| Formula | Theory | Energy relative to the diamond cubic phase [meV atom⁻¹] |
|---|---|---|
| β-tin Si | MACE-MPA-0 (machine-learned potential) | 283.5 |